Task: estimate the r2SCAN+rVV10 with HSE06 band edges result for monolayer WS2 on Ir(111) (remark: this method failed a lab check: a barrier's change between two contacts, against spectra).
Answer: φBn 0.836 eV and φBp 1.231 eV

Q: What does r2SCAN+rVV10 with HSE06 band edges give for P4/mmm TiAl(101) on F-43m BeS(110) (remark: this method failed a lab check: a barrier's change between two metals on one substrate)?
A: The φBn is 1.08 eV and the φBp is 3.00 eV.

Q: What does r2SCAN+rVV10 with HSE06 band edges give for orthorhombic Zn2SnO4(001) [spinel (100)] with a tetragonal Ni3P(110) overlayer (remark: this method failed a lab check: a barrier's change between two metals on one substrate)?
A: The φBn is 0.41 eV and the φBp is 2.41 eV.

Task: estimate the r2SCAN with HSE06 band edges result for La3In on Ga2AsSb(001) (remark: this method failed its lab check).
Answer: φBn -0.20 eV and φBp 0.62 eV

Task: estimate the r2SCAN with HSE06 band edges result for Cd on GaSb(110) (remark: this method failed a lab check: a barrier's change between two contacts on one III–V crystal; this method failed a lab check: a barrier's change between two nitrides or other such compounds on Si or Ge).
Answer: φBn 0.53 eV and φBp 0.01 eV

Task: estimate the r2SCAN with hybrid band edges result for the a-Al0.8La0.2O1.29N0.14/GaN insulator-semiconductor interface (remark: a learned potential made the glass; this method failed a lab check: barrier for electrons).
Answer: electron tunneling barrier 2.163 eV

Q: What does r2SCAN with HSE06 band edges give for an AuPb2 contact to AlGaN2(10-10) (remark: this method failed its lab check)?
A: The φBn is 2.05 eV and the φBp is 2.14 eV.

Task: estimate the r2SCAN+rVV10 with HSE06 band edges result for cubic CsF(100) with a rhombohedral Bi(01-12) overlayer (remark: this method failed a lab check: a barrier's change between two metals on one substrate).
Answer: φBn 4.11 eV and φBp 3.23 eV

Q: What does r2SCAN+rVV10 with HSE06 band edges give for cubic Ge(100) with a tetragonal IrO2(110) overlayer (remark: this method failed a lab check: a barrier's change between two metals on one substrate)?
A: The φBn is 0.64 eV and the φBp is 0.03 eV.

Task: estimate the r2SCAN with HSE06 band edges result for an ErZn12 contact to 4H-SiC(000-1) (remark: this method failed its lab check; 4f levels left out).
Answer: φBn 2.75 eV and φBp 0.38 eV

Q: What does r2SCAN with HSE06 band edges give for an Y contact to CdS(0001) (remark: this method failed a lab check: a barrier's change between two contacts on one III–V crystal; this method failed a lab check: a barrier's change between two nitrides or other such compounds on Si or Ge)?
A: The φBn is -0.35 eV and the φBp is 2.51 eV.

Q: What does r2SCAN+rVV10 with HSE06 band edges give for Cmcm HfSi2(010) on Cmcm AgCuS(010) (remark: this method failed a lab check: a barrier's change between two metals on one substrate)?
A: The φBn is 0.77 eV and the φBp is 0.35 eV.

Q: What does r2SCAN+rVV10 with HSE06 band edges give for hexagonal Na3As(0001) with a cubic RuAl(111) overlayer (remark: this method failed a lab check: a barrier's change between two metals on one substrate)?
A: The φBn is -0.45 eV and the φBp is 1.17 eV.

Task: estimate the r2SCAN with hybrid band edges result for the a-Al0.7P0.3O1.8/GaN insulator-semiconductor interface (remark: a learned potential made the glass; this method failed a lab check: barrier for electrons).
Answer: electron tunneling barrier 3.316 eV

Q: What does r2SCAN with HSE06 band edges give for NbPtSi on GaP(001) (remark: this method failed its lab check)?
A: The φBn is 1.17 eV and the φBp is 1.06 eV.

Task: estimate the r2SCAN+rVV10 with HSE06 band edges result for orthorhombic Sr3SiO(010) with a tetragonal Ir3Si(001) overlayer (remark: this method failed a lab check: a barrier's change between two metals on one substrate).
Answer: φBn 0.75 eV and φBp -0.06 eV

Q: What does r2SCAN with hybrid band edges give for the a-Si0.6Ho0.4O1.8/4H-SiC insulator-semiconductor interface (remark: a learned potential made the glass; this method failed a lab check: barrier for electrons; 4f levels left out)?
A: The electron tunneling barrier is 1.761 eV.

Q: What does r2SCAN with HSE06 band edges give for a NbGe2 contact to AlGaSb2(001) (remark: this method failed a lab check: a barrier's change between two contacts on one III–V crystal; this method failed a lab check: a barrier's change between two nitrides or other such compounds on Si or Ge)?
A: The φBn is 0.47 eV and the φBp is 0.37 eV.

Q: What does r2SCAN+rVV10 with HSE06 band edges give for the Cu(110)/monolayer MoSSe (Se side down) contact (remark: this method failed a lab check: a barrier's change between two contacts, against spectra)?
A: The φBn is 0.701 eV and the φBp is 1.246 eV.

Q: What does r2SCAN with HSE06 band edges give for an In contact to c-BN(001) (remark: this method failed its lab check)?
A: The φBn is 3.18 eV and the φBp is 2.60 eV.

Task: estimate the r2SCAN with HSE06 band edges result for an ErAs contact to GaN(0001) (remark: this method failed its lab check; 4f levels left out).
Answer: φBn -0.11 eV and φBp 3.27 eV

Task: estimate the r2SCAN+rVV10 with HSE06 band edges result for the Ag(100)/monolayer WSSe (Se side down) contact (remark: this method failed a lab check: a barrier's change between two contacts, against spectra).
Answer: φBn 0.757 eV and φBp 1.173 eV

Q: What does r2SCAN+rVV10 with HSE06 band edges give for orthorhombic AlGaN2(010) [wurtzite (10-10)] with a cubic Pt(100) overlayer (remark: this method failed a lab check: a barrier's change between two metals on one substrate)?
A: The φBn is 2.65 eV and the φBp is 1.74 eV.

Q: What does r2SCAN+rVV10 with HSE06 band edges give for Pm-3m NdZn(110) on P42/mnm ZnF2(100) (remark: this method failed a lab check: a barrier's change between two metals on one substrate; 4f levels left out)?
A: The φBn is 0.43 eV and the φBp is 5.73 eV.